[Boltzmann equation in r2SCAN] Zn2TeS in Cm: relative coherence contribution to the lattice thermal conductivity at room temperature (r2SCAN) = 1.00 %, anisotropy factor κ_lat(max)/κ_lat(min) at room temperature from the BTE with the r2SCAN meta-GGA = 1.27, κ_lat along the lowest-conductivity axis (T = 300 K, BTE, r²SCAN) = 9.62 W m-1 K-1, mean relative phonon linewidth at room temperature (r2SCAN) = 1.7 %, κ_l,avg (300 K, phonon BTE, r2SCAN) = 10.90 W m-1 K-1
[Boltzmann equation in r2SCAN] magnesium cadmium vanadium oxide Mg2CdV2O8 in P21/c: relative coherence contribution to the lattice thermal conductivity at room temperature (r2SCAN) = 19 %, anisotropy factor κ_lat(max)/κ_lat(min) at room temperature from the BTE with the r2SCAN meta-GGA = 1.48, κ_lat along the lowest-conductivity axis (T = 300 K, BTE, r²SCAN) = 2.10 W m-1 K-1, mean relative phonon linewidth at room temperature (r2SCAN) = 3.7 %, κ_l,avg (300 K, phonon BTE, r2SCAN) = 2.45 W m-1 K-1